Formula, Symmetry, Case, Theory, Remark, Defect formation energy [eV]
Ga8TeSe5S2, "Pm, no. 6", "neutral S vacancy (site 2 of 2), 32 atoms per supercell, pure elements as reference", rVV10, -, 3.00
K3BP2, "C2/c, no. 15", "neutral P vacancy, 24 atoms per supercell, pure elements as reference", SOGGA, doubtful: it includes the strain energy of another functional's geometry, 3.35
CdPd3O4, "Pm-3n, no. 223", "neutral native Cd interstitial, 32 atoms per supercell, pure elements as reference", DFT-HSE06, doubtful: it includes the strain energy of another functional's geometry, 4.55
Cd6SSe2Te3, Pmm2, "neutral Te interstitial, 24-atom cell, from the pure elements", DFT (LDA), doubtful: it includes the strain energy of another functional's geometry, 0.94
TaNbW6, Cmmm, "neutral Nb vacancy, 32-atom cell, from the pure elements", DFT-HSE06, doubtful: it includes the strain energy of another functional's geometry, 5.34
Mg6Ag2Ga, "P-3m1, no. 164", "neutral Mg vacancy (next to 3 Ag, 1 Ga and 10 Mg), 36 atoms per supercell, pure elements as reference", r²SCAN+SOC, doubtful: it includes the strain energy of another functional's geometry, 0.45
Ca3La5, "P4/mmm, no. 123", "neutral Ca vacancy (next to 12 Ca), lanthanum-rich, 32 atoms/cell", DFT-PBEsol, -, 1.18
Pt2Pd8Sn, "P-1, no. 2", "neutral Sn-on-Pt antisite, 33 atoms per supercell, pure elements as reference", PET-MAD-S 1.6 (machine-learned potential), -, -1.78
Pt5PbSi, P4/mmm, "neutral Pt-on-Si antisite, 28-atom cell, from the pure elements", DFT (LDA), doubtful: it includes the strain energy of another functional's geometry, 3.95
CaMn4Al8, "Immm, no. 71", "neutral Al vacancy (14-fold site), 26 atoms per supercell, pure elements as reference", MACE-MPA-0 (machine-learned potential), -, 1.99
WMoSiGe3, Cm, "neutral W vacancy, 36-atom cell, from the pure elements", AM05, doubtful: it includes the strain energy of another functional's geometry, 1.99
Co2PtTe4, "Fd-3m, no. 227", "neutral Pt-on-Co antisite, 28 atoms per supercell, pure elements as reference", DFT-r2SCAN, -, -0.70
RhPt2Cu5, "I4/mmm, no. 139", "neutral Cu-on-Pt antisite, 32 atoms per supercell, pure elements as reference", r²SCAN+D3(BJ), -, 0.33
SrAu2ZnGa, I-4m2, "neutral Ga-on-Au antisite, 25-atom cell, from the pure elements", DFT-PBEsol, -, 0.22
Sc3InN4, Cmmm, "neutral In-on-Sc antisite (site 3 of 3), 32-atom cell, from the pure elements", SevenNet-l3i5 (machine-learned potential), -, 4.44
ScRh6As4, "P-6m2, no. 187", "neutral As vacancy (6-fold site), 33 atoms per supercell, pure elements as reference", DFT-r2SCAN, -, 2.42
BaSrSe2O6, "R-3, no. 148", "neutral native Se interstitial, 30 atoms per supercell, pure elements as reference", SOGGA11, doubtful: it includes the strain energy of another functional's geometry, 3.26
Ti3AlO, "Cmcm, no. 63", "neutral Al-on-Ti antisite (15-fold site), 30 atoms per supercell, pure elements as reference", DFT-r2SCAN, -, 1.19
HfTa3C4, Cmmm, "neutral Ta vacancy (site 1 of 2), 32-atom cell, from the pure elements", DFT-HSE06, doubtful: it includes the strain energy of another functional's geometry, 5.01
Ta2Sn3Se10, "P-3m1, no. 164", "neutral Ta-on-Sn antisite (site 2 of 2), 45 atoms per supercell, pure elements as reference", HSE06+D3(BJ), doubtful: it includes the strain energy of another functional's geometry, -0.86
Sc2Pd2Sn, "R-3m, no. 166", "neutral Sc-on-Pd antisite, 35 atoms per supercell, pure elements as reference", DFT-HSE06, doubtful: it includes the strain energy of another functional's geometry, 2.35
Ti2GaC, "R-3m, no. 166", "neutral Ga-on-C antisite, 28 atoms per supercell, pure elements as reference", DFT-HSE06, doubtful: it includes the strain energy of another functional's geometry, 5.07
BaSrW2O8, I-4m2, "neutral O vacancy (site 2 of 2), 36-atom cell, from the pure elements", DFT-PBEsol, -, 5.19
CaFe2Al3, "Cmcm, no. 63", "neutral Al-on-Fe antisite, 24 atoms per supercell, pure elements as reference", PET-OMat-S (machine-learned potential), -, 0.28